G0W0 from r2SCAN (with r2SCAN's spin-orbit coupling added) gives Cd₂MgS₃ [Cmc2₁] a computed least direct gap by G0W0 with spin-orbit coupling of 3.42 eV and a computed excess of the least direct gap over the band gap by G0W0 with spin-orbit coupling of 0.00 eV.
vdW-DF-cx gives ZrMo2O8 [C2/m] a formation energy of -2.4 eV per atom.
PBEsol predicts that Ac₃P₂S [Immm] has a volume of 29 Å³ per atom.
r2SCAN predicts that CoHfP [Pnma] has an elongation of the equilibrium shape of 1.01, a flatness of the equilibrium shape of 1.06, a share of the equilibrium shape on its main form of face of 34 %, a mean surface energy of the equilibrium shape of 2.157 J/m², a formation energy of a 5 nm particle of -0.868 eV per atom and a sphericity of the equilibrium shape of 0.94.